DFT results

Calculations on a C atom (in C2H5; bonded to 2 H and C, and to Hf of the surface) of reacted AlEt3 (split into C4H10Al (on Hf and O) and C2H5 (on Hf)) on pristine monoclinic HfO2(001) (adsorbate coverage of 0.95 per nm²) with PBEsol ΔSCF on r²SCAN+rVV10 geometries (remark: not checked against measurements; the surface is metastable, as it has a lower form; other products may be lower) yield a C 1s binding energy shift relative to C bonded to 2 H, C and Al in gas-phase triethylaluminum of -0.89 eV. Calculations on a C atom (in CH3; bonded to 3 H, and to 3 W of the surface) of the adsorbed product of the step AlMe2(OiPr) → AlMe(OiPr)* + Me* on pristine W(110) (adsorbate coverage of 0.88 per nm²) with RPBE ΔSCF on r²SCAN+rVV10 geometries (remark: not checked against measurements; the product may have lower forms) yield a ΔBE (C 1s, adsorbate-free surface WF added) vs. C bonded to 3 H and Al in the gas-phase DMAI monomer, AlMe2(OiPr) of -0.34 eV. Calculations on a C atom (in C2H7O2Si; bonded to 3 H and O) of the adsorbed product of the step O-SiMe(OMe)2* + H2O → O-SiMe(OH)(OMe)* + MeOH (earlier: SiMe(OMe)3 binds at O-H and loses OMe as MeOH) on amorphous SiO2 with 4.1 OH groups/nm² (adsorbate coverage of 0.69 per nm²) with PBEsol ΔSCF on r²SCAN+rVV10 geometries (remark: not checked against measurements; one small patch, and a learned potential made the glass; the surface is metastable, as it has a lower form; the product may have lower forms) yield a core-level C 1s binding-energy shift (relative to C bonded to 3 H and O in gaseous SiMe(OMe)3) of -0.01 eV. With HSE06 ΔSCF on r²SCAN+rVV10 geometries, we obtain for a C atom (bonded to H and 2 C; one of 4 alike) of intact adsorbed MgCp2 on hydroxylated monoclinic ZrO2(-111) surface (4.5 bridging OH/nm²) (adsorbate coverage of 0.75 per nm²) (remark: not checked against measurements; partly dissociated, with a bond stretched by over 18%; a bond of the surface opens) a chemical shift of the C 1s binding energy against C with H, 2 C and Mg neighbours in magnesocene vapour of -2.10 eV.